Computed values

Zr₃C₂ in No. 164 was studied in HSE06, where its calculated band gap equals 0.00 eV.
Within PBEsol, TaPbSe₂ in No. 187 is found to have a calculated band gap of 0.00 eV. In experiments on it, the band gap is 0 eV (a metal, no gap).
Within HSE06, alpha-quartz SiO2 in P3221 is found to have a calculated band gap of 7.67 eV. In experiments on it, the band gap is 9.0 eV (quartz, approximate).
Ti5Pt in Cmmm was studied in r2SCAN, where its calculated band gap equals 0.00 eV.
Within HSE06, InGa₂N₂As in No. 156 (pressure: 10 GPa) is found to have a calculated band gap of 0.00 eV.
SrCa2Te3 in P-3m1 was studied in DD-RSH-CAM, where its calculated band gap equals 2.71 eV.
Within B3PW91, AgCoS₂ in No. 166 is found to have a calculated band gap of 1.54 eV.
Within r2SCAN0, Ga₄As₂PSb in No. 82 is found to have a calculated band gap of 1.96 eV.
Within HSE06, BaRu₂BP in No. 107 is found to have a calculated band gap of 0.00 eV.
TiNbPt₆ in No. 123 was studied in HSE06, where its calculated band gap equals 0.00 eV.
NaLaIn₂I₆ in No. 146 was studied in DD-RSH-CAM, where its calculated band gap equals 4.02 eV.
AlInGa₂P₃As in No. 8 was studied in r2SCAN, where its calculated band gap equals 1.64 eV.
Within TPSSh, HgZnCdSe₃ in No. 9 (under uniaxial strain of +2% in the [010] direction, other dimensions fixed) is found to have a calculated band gap of 0.89 eV.
monoclinic hafnium(IV) oxide in No. 14 was studied in HSE06, where its calculated band gap equals 5.69 eV. Experimentally, HfO2 (P21/c) has a band gap of 5.8 eV (monoclinic).
Within DD-RSH-CAM, Cu₂ZnCdV₂O₈ in No. 12 (+1.5% (001) biaxial strain) is found to have a calculated band gap of 3.66 eV.
Ta2NbCN2 in Ama2 (on the lattice of Ta2VCN2) was studied in HSE06, where its calculated band gap equals 0.00 eV.
Within HSE06, NaInS2 in R-3m is found to have a calculated band gap of 2.84 eV. Experimentally, NaInS2 (R-3m) has a band gap of 2.3 eV.
BaSrYAsO₆ in No. 216 was studied in GW (G0W0 from r2SCAN), where its calculated band gap equals 6.24 eV.
BaMn₂Bi₂ in No. 164 was studied in PBEsol (remark: not the ground state), where its calculated band gap equals 0.00 eV.
Within DD-PBE0, FrAlS₂ in No. 15 is found to have a calculated band gap of 5.27 eV.
Mg2Co3Ga in R-3m (+2% biaxial strain in the (0001) plane, other dimensions held) was studied in r2SCAN+rVV10, where its calculated band gap equals 0.00 eV.
Within r2SCAN, Cd₂SeS in No. 156 is found to have a calculated band gap of 1.22 eV.
Within r2SCAN+SOC, Sc₂SnSe₃S in No. 8 is found to have a calculated band gap of 0.41 eV.
Within HSE06, Ti3CuN2 in P63/mmc (on the lattice of Ti3ZnN2) is found to have a calculated band gap of 0.00 eV.